Relaxed structures from a DFT study of interstitial Ti at the Lomer edge dislocation in Ge (Fd-3m)

They can include metastable forms and reference structures, such as a clean host or a free molecule. Learned potentials proposed many of the starting structures, and made any amorphous part.

The defect in the dipole's cell (Ge560Ti, charge +1, net moment 3 μB), relaxed in r2SCAN:
561
Lattice="19.962 -20.1924 -2.0262 19.9653 20.1924 1.9898 0 0 16.0607" pbc="T T T"
Ge 20.052 -18.035 -0.017
Ge 22.156 -16.591 -0.021
Ge 18.175 -16.548 -0.017
Ge 20.488 -12.272 -0.019
Ge 24.501 -12.273 -0.024
Ge 16.585 -12.213 -0.014
Ge 12.658 -12.088 -0.012
Ge 26.573 -10.852 -0.025
Ge 10.645 -10.763 -0.01
Ge 14.661 -10.765 -0.013
Ge 18.558 -10.795 -0.016
Ge 22.499 -10.823 -0.022
Ge 8.649 -6.775 -0.008
Ge 12.641 -6.774 -0.012
Ge 16.513 -6.612 -0.014
Ge 20.382 -6.497 -0.019
Ge 24.378 -6.487 -0.023
Ge 28.583 -6.352 -0.026
Ge 32.737 -6.38 -0.031
Ge 10.644 -5.475 -0.01
Ge 6.786 -5.266 -0.008
Ge 14.503 -5.266 -0.012
Ge 18.346 -5.056 -0.017
Ge 22.312 -5.023 -0.021
Ge 26.344 -4.987 -0.026
Ge 34.851 -4.96 -0.032
Ge 30.737 -4.821 -0.025
Ti 28.438 -3.325 -0.028
Ge 9.397 -1.313 -0.01
Ge 11.887 -1.313 -0.011
Ge 5.64 -0.823 -0.004
Ge 15.64 -0.821 -0.016
Ge 1.613 -0.746 -0.002
Ge 19.66 -0.742 -0.018
Ge 23.671 -0.669 -0.021
Ge 37.507 -0.691 -0.035
Ge 27.716 -0.464 -0.023
Ge 33.415 -0.543 -0.032
Ge 19.691 -19.443 1.99
Ge 22.335 -15.157 1.987
Ge 18.356 -15.132 1.991
Ge 20.395 -13.699 1.989
Ge 24.426 -13.739 1.984
Ge 16.517 -13.585 1.993
Ge 10.646 -9.428 1.998
Ge 14.661 -9.427 1.994
Ge 18.556 -9.401 1.992
Ge 22.494 -9.373 1.987
Ge 26.575 -9.35 1.983
Ge 30.616 -9.347 1.983
Ge 8.633 -8.104 1.999
Ge 12.657 -8.103 1.996
Ge 16.585 -7.981 1.994
Ge 20.484 -7.921 1.991
Ge 24.503 -7.931 1.999
Ge 28.591 -7.834 2
Ge 10.643 -4.175 1.998
Ge 6.873 -3.906 2
Ge 14.414 -3.906 1.996
Ge 18.156 -3.641 1.991
Ge 22.121 -3.6 1.991
Ge 26.178 -3.472 1.998
Ge 34.99 -3.503 1.978
Ge 30.709 -3.234 1.985
Ge 8.873 -2.599 1.998
Ge 12.414 -2.6 1.997
Ge 5.198 -2.219 2.003
Ge 16.086 -2.217 1.992
Ge 20.024 -2.147 1.991
Ge 24.008 -2.088 1.978
Ge 37.173 -2.109 1.972
Ge 33.037 -1.971 1.965
Ge 8.275 1.969 2.001
Ge 13.011 1.97 1.995
Ge 4.108 2.112 2.005
Ge 17.176 2.115 1.991
Ge 21.19 2.167 1.991
Ge 36.068 2.224 1.976
Ge 25.13 2.251 1.994
Ge 28.831 2.611 1.975
Ge 32.378 2.596 1.976
Ge 10.642 3.238 1.998
Ge 6.305 3.495 2.001
Ge 14.979 3.496 1.995
Ge 19.088 3.607 1.991
Ge 23.059 3.662 1.99
Ge 26.828 3.914 1.981
Ge 34.382 3.902 1.975
Ge 30.61 4.177 1.978
Ge 8.623 7.822 1.999
Ge 12.675 7.822 1.997
Ge 16.758 7.917 1.994
Ge 20.766 7.925 1.989
Ge 24.668 7.984 1.984
Ge 28.599 8.105 1.982
Ge 10.648 9.329 1.998
Ge 14.689 9.336 1.995
Ge 18.756 9.371 1.992
Ge 22.696 9.402 1.985
Ge 26.594 9.427 1.983
Ge 24.742 13.582 1.983
Ge 16.851 13.729 1.993
Ge 20.871 13.698 1.989
Ge 22.907 15.134 1.987
Ge 18.934 15.157 1.99
Ge 28.154 -1.871 2.052
Ge 20.051 -18.035 3.998
Ge 22.156 -16.591 3.995
Ge 18.174 -16.549 3.998
Ge 20.487 -12.273 3.997
Ge 24.501 -12.272 3.992
Ge 16.584 -12.214 4.001
Ge 12.658 -12.089 4.003
Ge 26.572 -10.852 3.993
Ge 10.646 -10.764 4.005
Ge 14.661 -10.766 4.002
Ge 18.557 -10.796 4
Ge 22.498 -10.824 3.996
Ge 8.649 -6.774 4.007
Ge 12.641 -6.773 4.003
Ge 16.515 -6.611 4.002
Ge 20.388 -6.494 3.997
Ge 24.423 -6.449 3.994
Ge 28.569 -6.296 3.987
Ge 32.681 -6.319 3.992
Ge 10.644 -5.475 4.005
Ge 6.786 -5.266 4.007
Ge 14.505 -5.266 4.003
Ge 18.349 -5.057 3.999
Ge 22.327 -5.034 3.997
Ge 26.399 -4.955 3.991
Ge 34.833 -4.961 3.986
Ge 30.636 -4.786 3.976
Ge 9.398 -1.313 4.006
Ge 11.889 -1.313 4.005
Ge 5.639 -0.823 4.011
Ge 15.646 -0.821 4
Ge 1.611 -0.747 4.013
Ge 19.672 -0.742 4
Ge 23.703 -0.686 4.002
Ge 37.503 -0.692 3.981
Ge 33.401 -0.557 3.984
Ge 7.866 0.554 4.009
Ge 13.419 0.555 4.002
Ge 3.765 0.694 4.013
Ge 17.518 0.699 3.999
Ge 21.551 0.757 3.996
Ge 25.562 0.848 3.997
Ge 35.627 0.825 3.981
Ge 29.371 1.331 3.982
Ge 31.863 1.307 3.984
Ge 10.646 4.773 4.006
Ge 6.437 4.956 4.009
Ge 14.854 4.957 4.003
Ge 18.917 5.038 3.999
Ge 22.891 5.071 3.999
Ge 26.746 5.273 3.99
Ge 34.47 5.264 3.984
Ge 30.611 5.477 3.987
Ge 8.594 6.305 4.008
Ge 12.695 6.305 4.005
Ge 16.826 6.452 4.002
Ge 20.854 6.501 3.999
Ge 24.734 6.614 3.991
Ge 28.613 6.775 3.989
Ge 32.608 6.774 3.985
Ge 14.702 10.832 4.008
Ge 18.763 10.821 4.001
Ge 22.7 10.795 3.993
Ge 26.596 10.766 3.991
Ge 24.672 12.213 3.992
Ge 12.688 12.338 4.024
Ge 16.762 12.268 4.004
Ge 20.771 12.273 3.997
Ge 19.12 16.59 3.999
Ge 23.093 16.55 3.995
Ge 21.218 18.038 3.995
Ge 27.8 -0.498 4.07
Ge 19.689 -19.444 6.005
Ge 22.336 -15.157 6.003
Ge 18.356 -15.133 6.006
Ge 20.395 -13.699 6.004
Ge 24.426 -13.738 6
Ge 16.517 -13.584 6.009
Ge 10.646 -9.428 6.013
Ge 14.66 -9.427 6.009
Ge 18.556 -9.401 6.007
Ge 22.497 -9.368 6.001
Ge 26.572 -9.341 5.996
Ge 30.613 -9.335 5.994
Ge 8.633 -8.104 6.014
Ge 12.657 -8.103 6.011
Ge 16.585 -7.981 6.009
Ge 20.484 -7.921 6.005
Ge 24.5 -7.92 6
Ge 28.586 -7.823 5.995
Ge 10.645 -4.175 6.013
Ge 6.872 -3.905 6.015
Ge 14.418 -3.906 6.011
Ge 18.166 -3.641 6.005
Ge 22.146 -3.599 6.003
Ge 26.259 -3.492 5.999
Ge 34.963 -3.497 5.992
Ge 30.631 -3.247 5.99
Ge 8.873 -2.599 6.013
Ge 12.416 -2.601 6.012
Ge 5.196 -2.22 6.018
Ge 16.093 -2.218 6.007
Ge 20.04 -2.153 6.005
Ge 24.06 -2.109 6.003
Ge 37.158 -2.111 5.988
Ge 28.247 -1.99 6.014
Ge 32.992 -1.972 5.992
Ge 8.275 1.969 6.017
Ge 13.012 1.97 6.01
Ge 4.108 2.111 6.021
Ge 17.179 2.115 6.007
Ge 21.197 2.162 6.004
Ge 25.144 2.235 6.009
Ge 36.067 2.222 5.989
Ge 28.835 2.606 5.998
Ge 32.383 2.597 5.994
Ge 10.643 3.238 6.014
Ge 6.304 3.495 6.017
Ge 14.981 3.496 6.011
Ge 19.093 3.605 6.007
Ge 23.07 3.652 6.005
Ge 26.831 3.91 5.996
Ge 34.385 3.903 5.992
Ge 30.613 4.174 5.994
Ge 8.622 7.822 6.017
Ge 12.675 7.822 6.014
Ge 16.759 7.916 6.011
Ge 20.766 7.926 6.005
Ge 24.669 7.984 5.999
Ge 28.599 8.105 5.997
Ge 10.648 9.328 6.018
Ge 14.691 9.334 6.016
Ge 18.756 9.371 6.009
Ge 22.696 9.402 6.001
Ge 26.595 9.427 5.998
Ge 24.741 13.583 5.999
Ge 16.841 13.736 6.01
Ge 20.868 13.699 6.005
Ge 22.905 15.134 6.002
Ge 18.929 15.158 6.006
Ge 20.051 -18.035 8.012
Ge 22.156 -16.591 8.009
Ge 18.174 -16.55 8.012
Ge 20.489 -12.271 8.011
Ge 24.502 -12.269 8.007
Ge 16.584 -12.214 8.016
Ge 12.658 -12.089 8.018
Ge 10.645 -10.764 8.02
Ge 14.661 -10.766 8.017
Ge 18.557 -10.796 8.015
Ge 22.499 -10.821 8.008
Ge 26.572 -10.846 8.005
Ge 8.649 -6.774 8.022
Ge 12.641 -6.773 8.018
Ge 16.516 -6.61 8.016
Ge 20.389 -6.493 8.011
Ge 24.423 -6.453 8.007
Ge 28.562 -6.305 8.004
Ge 32.671 -6.316 8
Ge 10.644 -5.475 8.02
Ge 6.785 -5.266 8.022
Ge 14.505 -5.266 8.018
Ge 18.35 -5.058 8.013
Ge 22.33 -5.035 8.01
Ge 26.397 -4.961 8.005
Ge 34.825 -4.96 7.999
Ge 30.619 -4.784 8.002
Ge 9.399 -1.312 8.021
Ge 11.89 -1.313 8.02
Ge 5.639 -0.823 8.026
Ge 15.648 -0.822 8.015
Ge 1.61 -0.747 8.028
Ge 19.678 -0.745 8.012
Ge 23.717 -0.689 8.009
Ge 37.5 -0.692 7.995
Ge 33.397 -0.553 7.998
Ge 27.827 -0.55 8.005
Ge 7.866 0.554 8.024
Ge 13.421 0.555 8.017
Ge 3.764 0.693 8.028
Ge 17.522 0.696 8.013
Ge 21.56 0.752 8.009
Ge 25.593 0.825 8.007
Ge 35.625 0.824 7.996
Ge 29.366 1.311 8.002
Ge 31.858 1.309 8.002
Ge 10.646 4.773 8.022
Ge 6.436 4.957 8.025
Ge 14.854 4.957 8.018
Ge 18.918 5.037 8.013
Ge 22.893 5.069 8.009
Ge 26.747 5.271 8.004
Ge 34.471 5.264 8
Ge 30.612 5.476 8.002
Ge 8.594 6.305 8.024
Ge 12.695 6.306 8.021
Ge 16.827 6.451 8.017
Ge 20.855 6.499 8.012
Ge 24.734 6.613 8.006
Ge 28.614 6.773 8.004
Ge 32.609 6.774 8
Ge 14.694 10.841 8.02
Ge 18.76 10.823 8.015
Ge 22.699 10.795 8.008
Ge 26.595 10.766 8.006
Ge 24.671 12.213 8.006
Ge 16.759 12.27 8.017
Ge 20.77 12.273 8.012
Ge 12.682 12.356 8.022
Ge 19.109 16.592 8.014
Ge 23.089 16.551 8.01
Ge 21.212 18.038 8.011
Ge 19.691 -19.443 10.02
Ge 22.336 -15.157 10.017
Ge 18.356 -15.132 10.02
Ge 20.395 -13.699 10.017
Ge 24.426 -13.738 10.013
Ge 16.516 -13.585 10.024
Ge 10.645 -9.428 10.027
Ge 14.66 -9.426 10.024
Ge 18.556 -9.401 10.022
Ge 22.497 -9.369 10.016
Ge 26.572 -9.342 10.014
Ge 30.613 -9.335 10.01
Ge 8.633 -8.104 10.029
Ge 12.657 -8.103 10.026
Ge 16.585 -7.981 10.023
Ge 20.484 -7.921 10.018
Ge 24.5 -7.921 10.013
Ge 28.586 -7.823 10.012
Ge 10.645 -4.175 10.028
Ge 6.872 -3.905 10.03
Ge 14.418 -3.906 10.026
Ge 18.166 -3.641 10.02
Ge 22.146 -3.599 10.015
Ge 26.259 -3.491 10.01
Ge 34.963 -3.497 10.005
Ge 30.632 -3.246 10.015
Ge 8.873 -2.599 10.028
Ge 12.416 -2.601 10.027
Ge 5.196 -2.22 10.033
Ge 16.092 -2.218 10.022
Ge 20.04 -2.153 10.02
Ge 24.059 -2.109 10.014
Ge 37.158 -2.111 10.002
Ge 28.246 -1.989 9.997
Ge 32.993 -1.972 10.005
Ge 8.275 1.969 10.031
Ge 13.012 1.969 10.024
Ge 4.108 2.111 10.035
Ge 17.179 2.114 10.019
Ge 21.197 2.162 10.014
Ge 25.144 2.237 10.003
Ge 36.067 2.222 10.004
Ge 28.835 2.606 10.006
Ge 32.383 2.597 10.01
Ge 10.643 3.237 10.028
Ge 6.304 3.494 10.031
Ge 14.981 3.495 10.024
Ge 19.093 3.604 10.019
Ge 23.069 3.652 10.014
Ge 26.832 3.91 10.011
Ge 34.386 3.903 10.008
Ge 30.613 4.174 10.01
Ge 8.622 7.827 10.03
Ge 12.672 7.827 10.027
Ge 16.757 7.918 10.024
Ge 20.765 7.926 10.017
Ge 24.669 7.984 10.013
Ge 28.599 8.104 10.011
Ge 10.645 9.336 10.028
Ge 14.689 9.338 10.026
Ge 18.755 9.372 10.021
Ge 22.696 9.402 10.015
Ge 26.595 9.427 10.013
Ge 24.74 13.583 10.014
Ge 16.837 13.738 10.024
Ge 20.866 13.7 10.02
Ge 22.904 15.134 10.017
Ge 18.926 15.158 10.021
Ge 27.796 -0.495 11.938
Ge 20.052 -18.035 12.027
Ge 22.156 -16.59 12.024
Ge 18.175 -16.548 12.027
Ge 20.487 -12.273 12.026
Ge 24.501 -12.272 12.022
Ge 16.585 -12.213 12.031
Ge 12.658 -12.088 12.033
Ge 26.572 -10.852 12.017
Ge 10.645 -10.764 12.035
Ge 14.661 -10.766 12.031
Ge 18.557 -10.795 12.029
Ge 22.497 -10.824 12.021
Ge 8.649 -6.774 12.037
Ge 12.641 -6.774 12.033
Ge 16.515 -6.611 12.031
Ge 20.387 -6.494 12.024
Ge 24.422 -6.45 12.019
Ge 28.569 -6.296 12.02
Ge 32.682 -6.319 12.01
Ge 10.644 -5.475 12.035
Ge 6.786 -5.266 12.037
Ge 14.504 -5.267 12.033
Ge 18.349 -5.057 12.028
Ge 22.326 -5.034 12.022
Ge 26.398 -4.956 12.017
Ge 34.833 -4.961 12.011
Ge 30.636 -4.785 12.028
Ge 9.398 -1.313 12.036
Ge 11.889 -1.313 12.035
Ge 5.639 -0.823 12.041
Ge 15.645 -0.821 12.029
Ge 1.611 -0.747 12.043
Ge 19.67 -0.742 12.025
Ge 23.701 -0.685 12.015
Ge 37.503 -0.692 12.008
Ge 33.401 -0.557 12.012
Ge 7.866 0.554 12.039
Ge 13.419 0.555 12.032
Ge 3.764 0.694 12.043
Ge 17.517 0.699 12.027
Ge 21.549 0.757 12.022
Ge 25.56 0.85 12.016
Ge 35.628 0.825 12.011
Ge 29.371 1.331 12.023
Ge 31.863 1.307 12.019
Ge 10.645 4.773 12.035
Ge 6.436 4.957 12.039
Ge 14.854 4.957 12.031
Ge 18.917 5.037 12.025
Ge 22.891 5.071 12.019
Ge 26.746 5.272 12.018
Ge 34.47 5.263 12.016
Ge 30.611 5.476 12.017
Ge 8.594 6.305 12.035
Ge 12.695 6.305 12.032
Ge 16.827 6.45 12.029
Ge 20.854 6.5 12.024
Ge 24.734 6.614 12.02
Ge 28.613 6.775 12.019
Ge 32.608 6.774 12.015
Ge 14.694 10.841 12.031
Ge 18.76 10.822 12.029
Ge 22.699 10.795 12.023
Ge 26.595 10.766 12.02
Ge 24.671 12.213 12.021
Ge 16.759 12.27 12.03
Ge 20.77 12.273 12.026
Ge 12.681 12.357 12.031
Ge 19.11 16.591 12.028
Ge 23.089 16.551 12.025
Ge 21.212 18.037 12.025
Ge 19.693 -19.442 14.035
Ge 22.335 -15.157 14.033
Ge 18.356 -15.132 14.036
Ge 20.395 -13.699 14.034
Ge 24.426 -13.739 14.029
Ge 16.518 -13.584 14.039
Ge 10.646 -9.428 14.043
Ge 14.66 -9.427 14.039
Ge 18.556 -9.401 14.037
Ge 22.494 -9.373 14.029
Ge 26.576 -9.349 14.027
Ge 30.617 -9.348 14.021
Ge 8.633 -8.104 14.045
Ge 12.657 -8.103 14.041
Ge 16.585 -7.981 14.038
Ge 20.484 -7.921 14.033
Ge 24.503 -7.93 14.015
Ge 28.593 -7.833 14.008
Ge 10.643 -4.175 14.043
Ge 6.873 -3.906 14.045
Ge 14.414 -3.906 14.041
Ge 18.156 -3.641 14.035
Ge 22.119 -3.601 14.027
Ge 26.172 -3.473 14.008
Ge 34.991 -3.504 14.019
Ge 30.712 -3.234 14.02
Ge 8.873 -2.599 14.043
Ge 12.414 -2.6 14.043
Ge 5.197 -2.22 14.049
Ge 16.086 -2.217 14.038
Ge 20.024 -2.147 14.034
Ge 24.005 -2.087 14.038
Ge 37.173 -2.109 14.017
Ge 33.039 -1.97 14.031
Ge 28.144 -1.866 13.956
Ge 8.275 1.969 14.046
Ge 13.01 1.97 14.039
Ge 17.175 2.116 14.034
Ge 21.19 2.167 14.028
Ge 36.068 2.224 14.017
Ge 25.129 2.252 14.02
Ge 28.831 2.611 14.03
Ge 32.378 2.596 14.028
Ge 10.642 3.238 14.043
Ge 6.304 3.495 14.046
Ge 14.979 3.496 14.039
Ge 19.088 3.607 14.034
Ge 23.059 3.662 14.028
Ge 26.828 3.914 14.026
Ge 34.383 3.902 14.025
Ge 30.61 4.177 14.026
Ge 8.622 7.822 14.043
Ge 12.675 7.822 14.04
Ge 16.759 7.915 14.036
Ge 20.766 7.924 14.032
Ge 24.668 7.984 14.028
Ge 28.598 8.105 14.026
Ge 10.648 9.327 14.038
Ge 14.691 9.333 14.035
Ge 18.756 9.37 14.035
Ge 22.696 9.402 14.03
Ge 26.594 9.427 14.028
Ge 24.741 13.582 14.028
Ge 16.842 13.735 14.037
Ge 20.868 13.699 14.034
Ge 22.905 15.134 14.032
Ge 18.929 15.158 14.035
Ge 4.108 2.112 14.05
Ge 13.416 0.556 16.047
Ge 17.511 0.7 16.043
Ge 21.53 0.765 16.04
Ge 35.636 0.831 16.027
Ge 25.521 0.871 16.037
Ge 29.354 1.314 16.032
Ge 31.853 1.3 16.032
Ge 14.853 4.957 16.047
Ge 18.916 5.038 16.043
Ge 22.89 5.072 16.039
Ge 26.745 5.274 16.034
Ge 34.471 5.266 16.03
Ge 30.611 5.48 16.032
Ge 12.695 6.305 16.049
Ge 16.826 6.452 16.046
Ge 20.853 6.501 16.042
Ge 24.732 6.616 16.036
Ge 28.613 6.776 16.034
Ge 32.609 6.776 16.031
Ge 14.703 10.83 16.042
Ge 18.763 10.82 16.044
Ge 22.7 10.794 16.038
Ge 26.596 10.766 16.036
Ge 24.672 12.212 16.036
Ge 12.689 12.336 16.029
Ge 16.763 12.267 16.044
Ge 20.771 12.272 16.041
Ge 19.119 16.59 16.044
Ge 23.093 16.55 16.04
Ge 21.218 18.038 16.041
Ge 7.866 0.554 16.054
Ge 3.766 0.694 16.058
Ge 10.645 4.773 16.051
Ge 6.436 4.956 16.054
Ge 8.594 6.305 16.051
